When the (100) surface of HgZn2S2Te in Imm2 (8.0 Å film) is calculated with hybrid DFT (HSE06), the average nearest-neighbour interatomic distance is 2.396 Å, the extent of the slab's atomic coordinates along the surface normal is 7.039 Å and the shortest interatomic distance is 2.282 Å.